Computed values

hydroxylated alpha-phase Al2O3 (0001) with 15.3 × 10¹⁴ bridging OH groups per cm², surface O atom (bonded to H and 2 Al, and to Al of the adsorbate; donating 2 H bonds to O; 0.1 Å above the adsorbate-free surface's top heavy atom) beside the adsorbed product of the step O-AlMe(OiPr)* + H2O2 → O-Al(OMe)(OiPr)* + H2O (earlier: AlMe2(OiPr) monomer binds at O-H and loses Me as CH4), coverage 0.73 × 10¹⁴ cm⁻² | PBEsol ΔSCF on r2SCAN+rVV10 geometries (remark: its lab check passed, but had no case like this; the product may have lower forms) | EB(O 1s) (adsorbate-free surface E_vac = 0, calibrated to one experimental line) 536.17 eV | O 1s binding energy shift relative to the substrate peak 1.82 eV
monoclinic HfO2(001) hydroxylated to 7.6 bridged OH groups/nm², surface O atom (bonded to 2 Hf, and to Ti of the adsorbate; 0.8 Å below the adsorbate-free surface's top heavy atom; one of 2 alike) beside the adsorbed product of the step O-H* + Ti(OiPr)4 → O-Ti(OiPr)3* + iPrOH, coverage 0.95 × 10¹⁴ cm⁻² | r2SCAN ΔSCF on r2SCAN+rVV10 geometries (remark: its lab check passed, but had no case like this; the product may have lower forms) | EB(O 1s) (adsorbate-free surface E_vac = 0, calibrated to one experimental line) 534.81 eV | O 1s binding energy shift relative to the substrate peak -0.49 eV | O 1s initial-state shift vs. the substrate line -0.43 eV | O 1s final-state shift vs. the substrate line -0.06 eV
β-Si3N4 (0001) surface without adsorbates, O atom (bonded to C and Ti; one of 2 alike) of intact adsorbed Ti(OiPr)4, coverage 0.67 × 10¹⁴ cm⁻² | PBEsol ΔSCF on r2SCAN+rVV10 geometries (remark: its lab check passed, but had no case like this; the surface is metastable, as it has a lower form) | EB(O 1s) (adsorbate-free surface E_vac = 0, calibrated to one experimental line) 537.18 eV
β-Ga2O3 (010) surface without adsorbates, surface O atom (bonded to 2 Ga, and to Al of the adsorbate; 0.2 Å below the adsorbate-free surface's top heavy atom; one of 2 alike) beside reacted AlMe2(OiPr) (split into C4H10AlO (on Ga and O) and CH3 (on Ga)), coverage 0.73 × 10¹⁴ cm⁻² | r2SCAN ΔSCF on r2SCAN+rVV10 geometries (remark: its lab check passed, but had no case like this; the surface is metastable, as it has a lower form; other products may be lower) | EB(O 1s) (adsorbate-free surface E_vac = 0, calibrated to one experimental line) 536.24 eV | O 1s binding energy shift relative to the substrate peak -0.10 eV | O 1s initial-state shift vs. the substrate line -0.37 eV | O 1s final-state shift vs. the substrate line 0.27 eV
α-cristobalite SiO2(101) with 4.9 single silanols per nm², surface O atom (bonded to H and Si, and to Ga of the adsorbate; donating an H bond to O; 0.1 Å below the adsorbate-free surface's top heavy atom) beside the adsorbed product of the step O-GaEt2* + O3 → O-GaEt(OOOEt)* (earlier: GaEt3 binds at O-H and loses Et as C2H6), coverage 0.61 per nm² | HSE06 ΔSCF on r2SCAN+rVV10 geometries (remark: its lab check passed, but had no case like this; the product may have lower forms) | EB(O 1s) (adsorbate-free surface E_vac = 0, calibrated to one experimental line) 539.41 eV | O 1s binding energy shift relative to the substrate peak 1.46 eV
(110) surface of tungsten with a 2×1 superstructure of oxygen in threefold hollows at half-monolayer coverage, surface O atom (bonded to 3 W, and to Al of the adsorbate; 0.2 Å above the adsorbate-free surface's top heavy atom; one of 2 alike) beside the adsorbed product of the step AlMe3 → AlMe2* + Me*, coverage 0.88 × 10¹⁴ cm⁻² | RPBE ΔSCF on r2SCAN+rVV10 geometries (remark: its lab check passed, but had no case like this; the product may have lower forms) | O 1s BE (vs. EF, one-point calibration to experiment) 531.10 eV
hydroxylated wurtzite ZnO(0001) surface with 5.6 OH per nm² in bridge sites, surface O atom (bonded to Zn, and to C of the adsorbate; accepting an H bond from O; 0.6 Å above the adsorbate-free surface's top heavy atom) beside intact adsorbed CO, coverage 0.92 × 10¹⁴ cm⁻² | PBEsol ΔSCF on r2SCAN+rVV10 geometries (remark: the slab has an unscreened polarization field; the slab's own field lowers the top's lines by roughly 0.2 eV against the substrate's; a bond of the surface opens) | EB(O 1s) (adsorbate-free surface E_vac = 0, calibrated to one experimental line) 534.66 eV | O 1s binding energy shift relative to the substrate peak 1.14 eV
clean Si(111)(2×2), adatom–rest-atom model, O atom (bonded to H and C, and to Si of the surface) of intact adsorbed MeOH, coverage 0.65 × 10¹⁴ cm⁻² | r2SCAN ΔSCF on r2SCAN+rVV10 geometries (remark: the real surface's full reconstruction is left out; less sure, as electrons probably drifted into a level that the hole pulls down) | EB(O 1s) (adsorbate-free surface E_vac = 0, calibrated to one experimental line) 539.91 eV
hydroxylated hexagonal La2O3(0001), with 10.0 OH per nm², surface O atom (bonded to H and 2 La, and to Zr of the adsorbate; donating an H bond to O; level with the adsorbate-free surface's top heavy atom; one of 2 alike) beside the adsorbed product of the step O-H* + ZrCl4 → O-ZrCl3* + HCl, coverage 0.83 per nm² | r2SCAN ΔSCF on r2SCAN+rVV10 geometries (remark: its lab check passed, but had no case like this; one of several forms of this termination; the surface is metastable, as it has a lower form; the product may have lower forms; a little less sure, as it converged slowly) | EB(O 1s) (adsorbate-free surface E_vac = 0, calibrated to one experimental line) 534.65 eV
bare r-TiO2(110) (rutile phase), O atom (in C2H3O2; bonded to C, and to Ti of the surface; one of 2 alike) of reacted acetic acid (split into C2H3O2 (on Ti) and H (on O)), coverage 0.87 × 10¹⁴ cm⁻² | PBEsol ΔSCF on r2SCAN+rVV10 geometries (remark: other products may be lower) | EB(O 1s) (adsorbate-free surface E_vac = 0, calibrated to one experimental line) 537.86 eV | O 1s binding energy shift relative to the substrate peak 1.74 eV
Si0.5Ge0.5(100) with Si–OH and Ge–H on every dimer, alternating sides along the dimer row, O atom (in O3Ru; bonded to Ru) of reacted RuO4 (split into O2Ru (on Ge and Si), O (on Si) and O (on Ge and Si)), coverage 0.82 × 10¹⁴ cm⁻² | PBEsol ΔSCF on r2SCAN+rVV10 geometries (remark: its lab check passed, but had no case like this; one random arrangement of the alloy; other products may be lower; less sure, as electrons probably drifted into a level that the hole pulls down) | EB(O 1s) (adsorbate-free surface E_vac = 0, calibrated to one experimental line) 534.87 eV
monoclinic HfO2(010) sandwiched between Pt(111) electrodes, O atom (bonded to 3 Hf at 1.98 to 2.17 Å; 3.7 Å from the defect's centre; 4.4 Å into the monoclinic HfO2(010) from the electrode's outer plane) at C on O's site (1.3 Å outside the electrode's outer plane) in a stack | r2SCAN ΔSCF (remark: atoms' shifts narrowly missed their lab check; one small model of the interface; atoms move off their sites; the oxide's binding energies are probably too high) | Fermi-level-referenced O 1s binding energy (calibrated with one measured line) 530.18 eV
amorphous Ta2O5 surface with OH at an areal density of 4.7 nm⁻², surface O atom (bonded to H and Ta, and to Ta of the adsorbate; level with the adsorbate-free surface's top heavy atom) beside the adsorbed product of the step O-H* + O-Ta(NMe2)4* → (O)2Ta(NMe2)3* + HNMe2 (earlier: Ta(NMe2)5 binds at O-H and loses NMe2 as HNMe2), coverage 0.79 × 10¹⁴ cm⁻² | HSE06 ΔSCF on r2SCAN+rVV10 geometries (remark: its lab check passed, but had no case like this; one small patch, and a learned potential made the glass; the surface is metastable, as it has a lower form; the product may have lower forms) | EB(O 1s) (adsorbate-free surface E_vac = 0, calibrated to one experimental line) 537.15 eV | O 1s binding energy shift relative to the substrate peak 1.83 eV
hydroxylated monoclinic ZrO2(-111), with 4.5 bridging OH per nm², surface O atom (bonded to H and 2 Zr; donating an H bond to Cl; 0.2 Å below the adsorbate-free surface's top heavy atom) beside the adsorbed product of the step O-H* + TaCl5 → O-TaCl4* + HCl, coverage 0.75 per nm² | r2SCAN ΔSCF on r2SCAN+rVV10 geometries (remark: its lab check passed, but had no case like this; the product may have lower forms) | EB(O 1s) (adsorbate-free surface E_vac = 0, calibrated to one experimental line) 535.57 eV | O 1s binding energy shift relative to the substrate peak 0.91 eV | O 1s initial-state shift vs. the substrate line 0.04 eV | O 1s final-state shift vs. the substrate line 0.87 eV